| Compound | Case | Functional | Remark | Result |
|---|---|---|---|---|
| suspended 5-cation-layer-thick membrane cut parallel to the (011) plane of polar orthorhombic HfO$_{2}$ (Pmn2_1) | indexed on a 3.4 × 5.1 × 3.8 Å cell, with 1 × (OH⁻ added on the positive face and H⁺ added on the negative face) per 43 Å² cell, faces named by its polarization as cut | r2SCAN+rVV10 | not checked against measurements; the film left that phase as it relaxed, and what it became depends on the search | change from the bulk in the spacing between cation layers 1 and 2 (counted from the polarization's positive face) 1.9 %; change from the bulk in the spacing between cation layers 2 and 3 (counted from the polarization's positive face) -2.1 %; change from the bulk in the spacing between cation layers 3 and 4 (counted from the polarization's positive face) -2.0 %; change from the bulk in the spacing between cation layers 4 and 5 (counted from the polarization's positive face) -2.2 % |
| m-ZrO$_{2}$ (110) slab in vacuum (P21/c, 8 cation layers) | 2×1 cell, bare | r2SCAN+rVV10 | this method missed its lab check | change from the bulk in the spacing between cation layers 1 and 2 (counted from the surface, mean of both faces) -16.5 %; change from the bulk in the spacing between cation layers 2 and 3 (counted from the surface, mean of both faces) 7.5 %; change from the bulk in the spacing between cation layers 3 and 4 (counted from the surface, mean of both faces) -5.4 %; change from the bulk in the spacing between cation layers 4 and 5 (counted from the surface, mean of both faces) 3.2 % |
| a free-standing (010) film of 6 cation layers cut from polar orthorhombic (Pca21) Hf0.5Zr0.5O2 | polar axis c, Hf and Zr in alternate planes, at -3% biaxial strain, bare | r2SCAN+rVV10 | this method missed its lab check | change from the bulk in the spacing between cation layers 1 and 2 (counted from the surface, mean of both faces) 10.1 %; change from the bulk in the spacing between cation layers 2 and 3 (counted from the surface, mean of both faces) -0.2 %; change from the bulk in the spacing between cation layers 3 and 4 (counted from the surface, mean of both faces) 0.2 % |